r2SCAN+rVV10 gives RhAlCl6 (#5) a formation energy per atom of -1.41 eV/atom.